## Sc<sub>5</sub>Sn<sub>2</sub> (#15)
DFT (r2SCAN) results
resistivity × MFP, worst axis: 39.1 ×10⁻¹⁶ Ω m²
transport spin polarization: 0.0 %

## Ti2MnPt2CuGa2 (P-4m2)
DFT (r2SCAN) results
highest-frequency Ga NQR line: 3.76 MHz

## Na3Cu2IrO6 (C2/m)
r2SCAN+U results
ΔE<sub>hull</sub>: 29 meV atom⁻¹
mass per unit volume: 6.16 g/cm^3
formation enthalpy with spin-orbit coupling: -1.278 eV per atom

## BiCo<sub>4</sub>O<sub>8</sub> (#12)
r2SCAN+U results
electron effective mass along a direction 6° from [100]: 5.8 m_0
m<sub>e</sub>*[010]: 11 m_0
electron effective mass in a direction tilted 6 degrees from the perpendicular to the ab plane: 26 m_0

## LaYAl (#107)
DFT (r2SCAN) results
bare Drude plasma energy: 3.06 eV
lowest principal unscreened plasma frequency: 2.44 eV
lowest bulk plasmon energy: 11.69 eV
−ε<sub>1</sub>/ε<sub>2</sub> at 633 nm: 0.36
solar absorptivity of the opaque material: 39 %
luminous transmittance of a 10 nm thick film: 28 %

## AgMgCr<sub>2</sub>O<sub>8</sub> (#12)
DFT (r2SCAN) results
principal component of the electric field gradient at the silver site: -12.1 ×10²¹ V/m²
Ag-site field-gradient asymmetry parameter: 0.49
principal component of the electric field gradient at the magnesium site: -0.34 ×10²¹ V/m²
Mg-site field-gradient asymmetry parameter: 0.97
Mg quadrupolar coupling magnitude: 1.66 MHz
highest-frequency Mg NQR line: 0.441 MHz

## Rb<sub>2</sub>CrMoN<sub>4</sub> (#146)
DFT (r2SCAN) results
net magnetization: 0.00 μ_B/atom

## Ba<sub>3</sub>Al<sub>2</sub>Ge<sub>3</sub> (#63)
DFT (r2SCAN) results
solar absorptivity of the opaque material: 53 %
luminous transmittance of a 10 nm thick film: 23 %
energy width ΔE of the hyperbolic window: 0.00 eV
average imaginary part of the interband relative permittivity (800–2500 nm): 13

## Sr<sub>2</sub>In (#63)
DFT (r2SCAN) results
mean Bader basin volume V<sub>Bader</sub> of Sr: 29.4 Å³
mean Bader basin volume V<sub>Bader</sub> of In: 56.2 Å³

## BiNbNiSe<sub>3</sub> (#11)
DFT (r2SCAN) results
electronic density of states N(E<sub>F</sub>) with SO coupling: 0.40 per eV per atom

## IrZnIn4 (I4/mcm)
DFT (r2SCAN) results
number of electrons in occupied 5d states per Ir atom: 8.2
barycentre of the filled part of the Ir 5d band referenced to the Fermi energy: -2.57 eV
number of electrons in occupied 3d states per Zn atom: 10
barycentre of the filled part of the Zn 3d band referenced to the Fermi energy: -7.47 eV
number of electrons in occupied 5s states per In atom: 1.1
barycentre of the filled part of the In 5s band referenced to the Fermi energy: -5.56 eV

## CaIrPtGa2 (P4/nmm)
DFT (r2SCAN) results
number of electrons in occupied 4p states per Ga atom: 2.3
barycentre of the filled part of the Ga 4p band referenced to the Fermi energy: -3.49 eV